Calculated properties

Formula, Symmetry, Case, Theory, Remark, Phonon thermal conductivity at room temperature and a defect density of 1 × 10²¹ cm⁻³ [W/m·K]
3C-silicon carbide, No. 216, "Sc_C defect, charge +1, Sc relaxed off the site, like an interstitial beside a vacancy, no free-carrier scattering", HSE06 (partly with r²SCAN force constants) + T-matrix and Boltzmann transport, "the same calculation in r2SCAN missed its lab check on dopants that give free carriers; the defect's scattering is probably a little low; may not be converged in the phonon mesh; rough, as it's largely extrapolated to long waves; from a small supercell, whose images affect the defect strongly", 79.2